Q: What does r2SCAN+U give for double perovskite lanthanum nickel manganese oxide (space group P21/c, #14) (absolute temperature 300 K)?
A: The median free path (heat carriers) is 27 nm, the median speed (heat carriers) is 2.9 km/s and the median lifetime (heat carriers) is 8.8 ps.